Ca5Tl4Sn (P4/mmm)
functional: DFT-r2SCAN
volume per atom: 29 Å³/atom